DFT results

## monoclinic Ga3SeS2(20-1) slab [C2/m]
r2SCAN+rVV10 results
ionization energy: 5.93 eV

## wolframite-type FeVO4 [P2/c], (010) surface
r2SCAN+U results
ionization energy: 6.97 eV

## trigonal Ac2O3(01-11) slab [P-3m1]
r2SCAN results
ionization energy: 4.63 eV

## SnSi2N2 [Cmc21], (310) surface
r2SCAN results
ionization energy: 5.05 eV

## tetragonal Y2ReO5(101) slab [I4/m]
r2SCAN results
ionization energy: 4.46 eV

## SnGeSi2 [Pna21], (120) surface
r2SCAN results
ionization energy: 4.78 eV

## triclinic Ba4ZnGaN4(01-1) slab [P-1]
r2SCAN+rVV10 results
ionization energy: 2.15 eV

## pyrochlore Lu2Mn2O7(211) slab
r2SCAN+U results
ionization energy: 5.60 eV

## hexagonal Na3BO3(0001) slab [P63/m]
r2SCAN results
ionization energy: 4.80 eV

## SrCaS2 [R-3m], (10-14) surface
r2SCAN results
ionization energy: 4.88 eV

## trigonal InGeS(0001) slab [P-3m1]
r2SCAN+rVV10 results
ionization energy: 5.66 eV

## two-layer pseudowollastonite (CaSiO3), (10-1)-oriented surface
r2SCAN results
ionization energy: 7.08 eV

## trigonal Hg3CrO6(0001) slab [P3121], no spin
r2SCAN results
ionization energy: 6.90 eV

## orthorhombic Cs2BeGeTe4(001) slab [Fddd]
r2SCAN+rVV10 results
ionization energy: 4.34 eV

## monoclinic LiSbO2(100) slab [C2/c]
r2SCAN+rVV10 results
ionization energy: 5.62 eV

## wurtzite AlSb(10-10) slab [P63mc]
r2SCAN results
ionization energy: 5.04 eV
expt.: AlSb (phase not stated): ionisation energy = 5.22 eV (photothreshold)